| compound | symmetry | method | result |
|---|---|---|---|
| Bi₂TlRbCs₂ | Ibam, no. 72 | r²SCAN+rVV10 | distance to the next valence band 0.00 eV |
| Zn₅Pd | Cmmm, no. 65 | r²SCAN | formation energy -0.24 eV per atom |
| LiAcMgSe3 | P21/m | r²SCAN | nearest neighbours (Li–Se) 2.45 Å; nearest neighbours (Mg–Se) 2.68 Å; nearest neighbours (Ac–Se) 3.10 Å |
| Zn2In2O5 | P63/mmc | r²SCAN | field gradient Vzz (Zn) -1.54 ×10²¹ V/m²; field gradient's asymmetry (Zn) 0.00; quadrupole coupling size (Zn) 4.54 MHz; highest NQR line (Zn) 1.36 MHz |
| PtBe₂Br₈ | C2/m, no. 12 | HSE | computed band gap 2.26 eV |
| Ca₃Li₂Br₈ | Cmce, no. 64 | r²SCAN+rVV10 | volume 29.9 Å³ per atom |
| RuCa₃O₆ | P2₁/c, no. 14 | HSE | computed band gap 0.95 eV |
| Au₃PtPd₁₂ | P4/mmm, no. 123 | r²SCAN | resistivity times mean free path along worst axis 11.0 ×10⁻¹⁶ Ω m²; spin polarisation of current 25 % |
| TlGdMo2O8 | P-3m1 | r²SCAN | electrons per atom (filled shells, Tl 6s) 1.9; band centre from the valence band top (filled shells, Tl 6s) -1.96 eV; electrons per atom (filled shells, Tl 6p) 0.4; band centre from the valence band top (filled shells, Tl 6p) -2.45 eV; electrons per atom (filled shells, Gd 5d) 1.1; band centre from the valence band top (filled shells, Gd 5d) -2.78 eV |
| Bi₄Pt₃Ce₃ | I-43d, no. 220 | r²SCAN+rVV10 | sizes of spin moments (with spin-orbit coupling, Ce) 0.78 μB |
| Cu₂AgTl₂Br₆ | C2/m, no. 12 | r²SCAN+rVV10 | states at Fermi level with spin-orbit coupling 0.29 per eV per atom |
| LiHg2IO6 | R-3 | r²SCAN | electron effective mass 0.31 electron masses |